First-principles data

Compound; Method; Remark; Result
SiO2 (100) (rutile structure) with a Cr (110) overlayer; r2SCAN+rVV10; "the interface didn't stay intact; this method failed a lab check: a work of adhesion's change between two substrates"; "work of separation 1.11 J/m²; work of adhesion (at most twice the metal's surface energy) 1.11 J/m²; contact angle 130 degrees"
monolayer WSi2N4 on PdBi2; r2SCAN+rVV10 with HSE06 band edges; this method failed a lab check: a barrier's change between two contacts, against spectra; "electron barrier 0.72 eV; hole barrier 1.974 eV"
junction between Mg0.8125Cd0.1875Se and Cd0.75Hg0.25S on a (001) InP substrate; HSE06 with spin–orbit coupling; -; "electron barrier from the first layer into the second -1.200 eV; hole barrier from the first layer into the second -0.210 eV; calculated first layer's gap 3.011 eV; calculated second layer's gap 1.602 eV"
SrO (001) (rock salt type) with a Zr (0001) overlayer; r2SCAN+rVV10 with HSE06 band edges; -; electron barrier 0.75 eV